Simulation summary

ZnSiAsP(201̄) surface [No. 9], outermost layer SiAs, subsurface ZnP, from the bulk band edges by r²SCAN -> ionization potential 5.4 eV
GaInCu₂Te₄(101) surface [No. 121], outermost layer Te, subsurface Cu, from the bulk band edges by r2SCAN+rVV10 -> ionization potential 5.4 eV
double perovskite TaAlSr₂O₆(111) surface, outermost layer half a plane of Al, subsurface SrO₃, from the bulk band edges by r²SCAN -> ionization potential 4.7 eV
Mn₂Sr₃O₇(001) surface [No. 139], outermost layer O, subsurface Sr, from the bulk band edges by HSE06 -> ionization potential 4.4 eV
α-CaAlF5 [C2/c], (110) surface, ending in F over F and Ca, from the bulk band edges by r²SCAN -> ionization potential 9.3 eV
NiFeTi₂Sb₂(011̄2) surface [No. 160], outermost layer 2 Sb, subsurface FeNi, from the bulk band edges by r²SCAN -> ionization potential 4.9 eV
SrB₄O₇(100) surface [No. 31], outermost layer SrO, subsurface B, from the bulk band edges by HSE06 -> ionization potential 5.8 eV
Zn₂Cu₂Ca₃P₄(0001) surface [No. 164], outermost layer Zn, subsurface P, from the bulk band edges by HSE06 -> ionization potential 3.8 eV
Y3CuSiS7 [P63], (10-10) surface, ending in S over S and Y, from the bulk band edges by HSE06 -> ionization potential 6.3 eV
LiGeTaO₅(112̄) surface [No. 15], outermost layer O, subsurface O and Li, from the bulk band edges by r²SCAN -> ionization potential 7.9 eV
Al₂Ag₂TeS₃(001) surface [No. 5], outermost layer Ag, subsurface Te, from the bulk band edges by r²SCAN -> ionization potential 5.8 eV
IrSrTeO₆(0001) surface [No. 149], outermost layer half a plane of Sr, subsurface 3 O, from the bulk band edges by r²SCAN -> ionization potential 3.0 eV
Mg2PdO4 [Cmmm], (010) surface, ending in PdO2 over O, from the bulk band edges by HSE06 -> ionization potential 8.0 eV
Zr₂Sc₂O₇(111) surface [No. 12], outermost layer O, subsurface O and Sc, from the bulk band edges by HSE06 -> ionization potential 7.4 eV
TiGe2O6 [C2/c], (100) surface, ending in half a plane of O over Ge, half a plane of O and O, from the bulk band edges by HSE06 -> ionization potential 9.2 eV
Ru₂SrBa₃O₉(010) surface [No. 15], outermost layer half a plane of Ba₂Sr₂, subsurface O, from the bulk band edges by r²SCAN -> ionization potential 3.0 eV
Mg₂B₂₄C(110) surface [No. 118], outermost layer half a plane of B, subsurface Mg, from the bulk band edges by r²SCAN -> ionization potential 4.5 eV
GaNi₂Ti₂Sb(112) surface [No. 122], outermost layer GaSb, subsurface 2 Ni, from the bulk band edges by HSE06 -> ionization potential 5.0 eV
Zn2Sn2Sb3P [C2], (100) surface, ending in half a plane of Sb over ZnSn, from the bulk band edges by r2SCAN+rVV10 -> ionization potential 4.7 eV
UPb₂TeO₈(010) surface [No. 14], outermost layer O, subsurface Pb, from the bulk band edges by HSE06 -> ionization potential 7.1 eV
Yb4Mg3H14 [P-62m], (20-21) surface, ending in H (out of 5 H) over H, from the bulk band edges by r²SCAN -> ionization potential 2.8 eV
C9H7NaO7 [P-1], (101) surface, ending in O over H, from the bulk band edges by r2SCAN+rVV10 -> ionization potential 6.8 eV
Ca2V2O7 [P-1], (110) surface, ending in 2 O over Ca, from the bulk band edges by HSE06 -> ionization potential 8.2 eV
LaScF6 [Fm-3m], (110) surface, ending in 2 F over LaScF2, from the bulk band edges by r²SCAN -> ionization potential 10.2 eV